Calculated properties

optPBE-vdW gives a neutral vacancy on the Ga sublattice (4-fold site) in rhombohedral Ga₂B₅P₆Sb (#160) (42-atom cell, from the pure elements) (remark: doubtful: it includes the strain energy of another functional's geometry) a formation enthalpy of 1.20 eV.
DFT-HSE06 predicts that a neutral vacancy on the N sublattice (site 4 of 8) in monoclinic Al₅InSc₂N₈ (#6) (32-atom cell, from the pure elements) (remark: doubtful: it includes the strain energy of another functional's geometry) has a formation enthalpy of 4.97 eV.
OFR2 predicts that a neutral H interstitial in ZrTi2MoN2 (P2/m) (24-atom cell, from the pure elements) (remark: doubtful: it includes the strain energy of another functional's geometry) has a formation enthalpy of -0.45 eV.
PET-OMat-S (machine-learned potential) predicts that a neutral Co-on-Sn antisite in CoPt9Sn2 (P4/mmm) (24-atom cell, from the pure elements) (remark: not the ground state) has a formation enthalpy of 1.47 eV.
r2SCAN+D3(BJ) predicts that a neutral vacancy on the Sr sublattice in tetragonal PtSr₂H₄ (#139) (35-atom cell, from the pure elements) has a formation enthalpy of 6.04 eV.
LAK gives a neutral vacancy on the Te sublattice in monoclinic NbZrSe₂Te₂ (#10) (24-atom cell, from the pure elements) (remark: doubtful: it includes the strain energy of another functional's geometry) a formation enthalpy of 1.56 eV.
DFT-r2SCAN predicts that a neutral Al-on-P antisite defect (next to 2 Al and 2 B) in monoclinic Al₃GaB₂P₆ (#5) (36-atom cell, from the pure elements) has a formation enthalpy of 2.53 eV.
r2SCAN+D3(BJ) gives a neutral P-on-Sb antisite defect in monoclinic AlGaPSb (#10) (32-atom cell, from the pure elements) a formation enthalpy of -0.97 eV.